{"compound": "cubic potassium trifluorozincate", "system": "uniaxial [001] strain of +2%, laterally clamped", "method": "PBE+D3", "remark": "doubtful", "hole conductivity effective mass (directional harmonic mean) [m_e]": 1.125}
{"compound": "LiCuCo2O4", "space_group": "C2/m", "method": "GGA-PBEsol", "remark": "doubtful", "hole conductivity effective mass (directional harmonic mean) [m_e]": 3.759}
{"compound": "Li2TaNbO6", "space_group": "Fm-3m", "system": "at 7.5 GPa", "method": "r²SCAN", "remark": "doubtful", "hole conductivity effective mass (directional harmonic mean) [m_e]": 1.571}
{"compound": "YLuO3", "space_group": "R32", "method": "GGA-PBEsol", "remark": "doubtful", "hole conductivity effective mass (directional harmonic mean) [m_e]": 1.969}
{"compound": "trigonal Al8Te4Se3S", "space_group": "No. 156", "system": "biaxially strained by -3.6% in the (0001) plane", "method": "r2SCAN+D3(BJ)", "hole conductivity effective mass (directional harmonic mean) [m_e]": 0.318, "strain energy Es [meV atom⁻¹]": 26.19, "mean in-plane stress σ∥ (positive = tensile) [GPa]": -4.464}
{"compound": "monoclinic ordered Cd0.5Hg0.5S", "space_group": "No. 8", "system": "-1% strain applied along the [100] axis", "method": "GGA-PBEsol", "remark": "doubtful: the gap is so narrow that the bands may be inverted", "hole conductivity effective mass (directional harmonic mean) [m_e]": 0.115}
{"compound": "hexagonal ordered In0.5Ga0.5Se", "space_group": "No. 187", "method": "LDA", "hole conductivity effective mass (directional harmonic mean) [m_e]": 0.138}
{"compound": "defect chalcopyrite cadmium gallium selenide", "method": "LDA", "hole conductivity effective mass (directional harmonic mean) [m_e]": 0.246}
{"compound": "monoclinic CdPbO2", "space_group": "No. 11", "method": "PBE+D3(BJ)", "hole conductivity effective mass (directional harmonic mean) [m_e]": 0.786}
{"compound": "monoclinic ZrSiC2", "space_group": "No. 8", "method": "GGA-PBE", "hole conductivity effective mass (directional harmonic mean) [m_e]": 0.524}
{"compound": "monoclinic InAsOF5", "space_group": "No. 12", "method": "GGA-PBEsol", "remark": "doubtful", "hole conductivity effective mass (directional harmonic mean) [m_e]": 4.375}
{"compound": "BaSr2Sn3O9", "space_group": "P4/mmm", "method": "GGA-PBEsol", "remark": "doubtful", "hole conductivity effective mass (directional harmonic mean) [m_e]": 1.066}
{"compound": "rhombohedral BaMgC2O6", "space_group": "No. 167", "system": "under 12 GPa", "method": "GGA-PBE", "hole conductivity effective mass (directional harmonic mean) [m_e]": 1.963}
{"compound": "cubic Na2KTlF6", "space_group": "No. 225", "method": "MS2", "hole conductivity effective mass (directional harmonic mean) [m_e]": 1.931}
{"compound": "tetragonal GeWO5", "space_group": "No. 107", "system": "under 2 GPa", "method": "GGA-PBE", "remark": "doubtful", "hole conductivity effective mass (directional harmonic mean) [m_e]": 1.466}
{"compound": "orthorhombic MgGaAlO4", "space_group": "No. 74", "system": "biaxially strained by -1.5% in the (001) plane", "method": "GGA-PBEsol", "remark": "doubtful", "hole conductivity effective mass (directional harmonic mean) [m_e]": 1.931}